{"compound": "CaLa3Mn4O10", "space_group": "#7", "method": "r2SCAN+U", "nearest neighbours (Mn–O) [Å]": 1.94, "nearest neighbours (Ca–O) [Å]": 2.32, "nearest neighbours (La–O) [Å]": 2.33}
{"compound": "La2Co3RuSi4", "space_group": "#115", "method": "r²SCAN", "mean Bader basin volume (La) [Å³]": 20.2, "mean Bader basin volume (Co) [Å³]": 14.1, "mean Bader basin volume (Ru) [Å³]": 19.8, "mean Bader basin volume (Si) [Å³]": 15.9}
{"compound": "YScS3", "space_group": "#62", "method": "r²SCAN", "mean Bader charge (Y) [e]": 2.06, "mean Bader charge (Sc) [e]": 1.88, "mean Bader charge (S) [e]": -1.31}
{"compound": "C6H12N2O7Te", "space_group": "P-1", "method": "r2SCAN+rVV10", "nearest neighbours (O–Te) [Å]": 1.91}